Computed values

Q: What does ωB97M-V//ωB97X-D3(BJ) give for the gas-phase dissociative electron attachment e⁻ + Et2S2 → CH3CH2SSCH2CH2⁻ (as loosely held pieces) + H (parent molecule: diethyl disulfide) (remark: not checked against measurements)?
A: The thermodynamic threshold (T = 0 K) is 2.09 eV.

Task: estimate the r2SCAN-D4//ωB97X-D3(BJ) result for the gas-phase dissociative ionization e⁻ + CF3OCH3 → CF3O + CH3⁺ + 2 e⁻ (parent molecule: methyl trifluoromethyl ether).
Answer: thermodynamic threshold (T = 0 K) 13.91 eV

Task: estimate the CCSD(T)//ωB97X-D3(BJ) result for electron-induced heterolysis of gas-phase Ag(NH3) into the Ag anion and the NH3 cation (remark: not checked against measurements).
Answer: thermodynamic threshold (T = 0 K) 9.09 eV

Task: estimate the CCSD(T)//ωB97X-D3(BJ) result for the gas-phase dissociative electron attachment e⁻ + AsHI → AsI⁻ + H (remark: not checked against measurements).
Answer: thermodynamic threshold (T = 0 K) 1.22 eV

Task: estimate the CCSD(T)//ωB97X-D3(BJ) result for dissociative ionization of gaseous RuO2Br2 into RuO2Br + Br⁺ + 2 e⁻ by electron impact (remark: not checked against measurements; some of this molecule's thresholds have a large triples correction).
Answer: thermodynamic threshold (T = 0 K) 13.59 eV

Q: What does r2SCAN-D4//ωB97X-D3(BJ) give for the gas-phase dissociative ionization e⁻ + H2Se → SeH + H⁺ + 2 e⁻ (remark: not checked against measurements)?
A: The thermodynamic threshold (T = 0 K) is 16.88 eV.

Q: What does PBE0-D3(BJ)//ωB97X-D3(BJ) give for the CoCl2⁻ + H2O⁺ ion-pair channel of gas-phase CoCl2(OH2) under electron impact (remark: not checked against measurements)?
A: The thermodynamic threshold (T = 0 K) is 10.67 eV.

Q: What does r2SCAN-D4//ωB97X-D3(BJ) give for dissociative electron attachment to gas-phase AlH(OH2) yielding rearranged Al(OH2)⁻ and H (remark: not checked against measurements; a structure keeps a stray imaginary mode)?
A: The thermodynamic threshold (T = 0 K) is 0.14 eV.

Task: estimate the r2SCAN-D4//ωB97X-D3(BJ) result for dissociative ionization of gaseous CF2Cl2 into CFCl2 + F⁺ + 2 e⁻ by electron impact.
Answer: thermodynamic threshold (T = 0 K) 22.27 eV

Task: estimate the ωB97M-V//ωB97X-D3(BJ) result for the gas-phase dissociative electron attachment e⁻ + AsOF3 → AsF3 + O⁻ (remark: not checked against measurements; unsure, as CCSD(T) disagrees).
Answer: thermodynamic threshold (T = 0 K) 1.14 eV

Task: estimate the r2SCAN-D4//ωB97X-D3(BJ) result for the gas-phase ion-pair dissociation e⁻ + TiOCl → TiCl⁺ + O⁻ + e⁻ (remark: not checked against measurements).
Answer: thermodynamic threshold (T = 0 K) 12.75 eV

Q: What does PBE0-D3(BJ)//ωB97X-D3(BJ) give for the gas-phase DEA pathway of FeF(CO)4 with FeF(CO)3⁻ as the ionic fragment and CO as the neutral fragment (remark: not checked against measurements; the double hybrid and the other functionals disagree)?
A: The thermodynamic threshold (T = 0 K) is -1.67 eV.

Task: estimate the CCSD(T)//ωB97X-D3(BJ) result for the gas-phase dissociative ionization e⁻ + Mg(OMe) → Mg + OCH3⁺ (rearranged) + 2 e⁻ (remark: not checked against measurements).
Answer: thermodynamic threshold (T = 0 K) 9.70 eV

Task: estimate the B2GP-PLYP-D3(BJ)//ωB97X-D3(BJ) result for the gas-phase ion-pair dissociation e⁻ + NbFCl4 → NbFCl3⁺ + Cl⁻ + e⁻ (remark: not checked against measurements).
Answer: thermodynamic threshold (T = 0 K) 7.42 eV

Q: What does B2GP-PLYP-D3(BJ)//ωB97X-D3(BJ) give for the gas-phase dissociative ionization e⁻ + PGMEA → CH3OCH2CH(CH3)OCO⁺ (as loosely held pieces) + CH3 + 2 e⁻ (parent molecule: 1-methoxy-2-propyl acetate) (remark: this method's mean absolute error is over its lab check's limit)?
A: The thermodynamic threshold (T = 0 K) is 9.70 eV.

Q: What does B2GP-PLYP-D3(BJ)//ωB97X-D3(BJ) give for dissociative electron ionisation of an isolated FeF(CO) molecule into Fe(CO)⁺, atomic fluorine and 2 outgoing electrons (remark: not checked against measurements; spin-contaminated)?
A: The thermodynamic threshold (T = 0 K) is 12.35 eV.